Calculated properties

Calculations on missing O atom with 2 H atoms added, near the boundary of amorphous HfO₂ on amorphous SiO₂ (5.5 Å into the a-HfO₂ from interface 1) with HISS (remark: one site in one model; shallow levels aren't counted; the passivant doesn't stay bonded at the defect) yield a lowest-formation-energy charge state with the Fermi level at the valence band edge of amorphous HfO₂ of 4 e and a defect charge state with the Fermi level at the conduction band edge of amorphous HfO₂ of 0.00 e.

Calculations on an adlayer of atomic Si on Rh(100) (1.16 nm² cell) with RPBE//rev-vdW-DF2 (remark: at best metastable in rev-vdW-DF2) yield an average formation energy per adsorbate at a coverage of 16.3 nm⁻², relative to gas-phase SiH₄ and H₂ of -0.85 eV.

With RPBE//r²SCAN+rVV10, we obtain for the reaction Zr(tfac)2* + F* + Htfac(g) → Zr(tfac)3* + HF(g) (tfac = trifluoroacetylacetonate) at a top Zr atom (originally bonded to 6 F; already out on the surface, 6.4 Å from its lattice site) on F-covered monoclinic ZrO₂(1̄11), 18.0 F atoms/nm² (rebuilt surface, 1.33 nm² simulation cell) (remark: not checked against measurements; crowded by its periodic images; includes a rearrangement of the surface; the surface has many rebuilt forms, and lower ones may exist; the surface is metastable, as it has a lower form) an energy change on ligand uptake of 1.20 eV.

Calculations on an O atom (neighbours Ga at 1.87 Å (which has 4 O), Ga at 1.89 Å (4 O), Ga at 1.92 Å (5 O)) in amorphous gallium zinc oxide with an atomic Ga:Zn ratio of 2:1 (defect-free quenched configuration #6) with r²SCAN ΔSCF (remark: not checked against measurements; a learned potential made the glass) yield an O 1s chemical shift in binding energy, referenced to the average of all O sites in the defect-free film of 0.48 eV.

With rev-vdW-DF2, we obtain for an ordered monolayer of the thiol C6HF5S (R-SH → RS* + H*, R = pentafluorophenyl, H* on a surface anion) on TiO₂(101) (anatase, clean surface) (coverage 2.07 molecules nm⁻², 2 per surface cell) (remark: this kind of calculation missed its lab check; such tilts were far too large) a mean polar angle of the tail axes w.r.t. the surface normal of 62.5 deg.

With a mean-field microkinetic model on r²SCAN+rVV10//rev-vdW-DF2 (worse than guessing on published processes), we obtain for thermal atomic layer deposition of NiAl from Ni(CH₂CHCH₂)₂ followed by Al(CH₃)₃ on the Al-terminated NiAl(100) surface (doses: 10 Pa for 2 s then 100 Pa for 10 s, with 5 s purges) (remark: this model missed its lab check; growth from the precursor alone may be false; the model has no sink for the precursor's carbon, so any that stays limits growth; the cycles deposit an excess of the co-reactant's metal, with solid C favoured; the co-reactant alone keeps depositing its own metal; not yet steady) a net Al atom uptake per ALD cycle at 400 °C of 53 atoms/nm² and a net Ni atom uptake per ALD cycle at 400 °C of 0.00 atoms/nm².

With PBEsol with a finer k-mesh on r²SCAN+rVV10 geometries, we obtain for a shorted capacitor of polar (Pca21) Hf0.5Zr0.5O2 (001) on Ti-ended TiN(111) and under Ir(111) (8 cation planes thick, ordered alloy, rock-salt TiN and fcc Ir strained to fit the film, abrupt single-domain model, polarization counted from cubic fluorite, polarized away from the top interface) (remark: the same calculation in HSE06 missed its lab check; the top electrode is strained by up to 6.9%; the film became distorted at an interface) an E_C − E_F at the interface that the polarisation points away from of 1.79 eV, an electron barrier height for polarization directed toward the interface of 0.37 eV, a hole SBH at the interface on the tail side of the polarization vector of 2.20 eV and an E_F − E_V at the interface that the polarisation points towards of 3.62 eV.

Calculations on solid Nb2Sr(dmae)2(C2H6O)2(OEt)10 (C2H6O has SMILES CCO) (molecular crystal, space group Pbcn, 4 formula units per primitive cell, an ordered model of a disordered crystal) with rev-vdW-DF2 yield an average niobium–oxygen bond length of 1.989 angstrom, an average strontium–oxygen bond length of 2.589 angstrom, an average strontium–nitrogen bond length of 2.818 angstrom, a mean bridged Nb-Sr distance of 3.777 Å, a shortest intermolecular hydrogen–hydrogen contact distance of 2.15 angstrom and a shortest intermolecular d(C···H) of 2.81 angstrom.